Computed values

According to GGA-PBE, PtWTa2SiGe3 (space group No. 6) (remark: doubtful: the cell and its end members may not have kept one structure) has an excess enthalpy over a mechanical mixture of Pm Ta2WPtSi4 and Pm Ta2WPtGe4 of 0.689 meV atom⁻¹.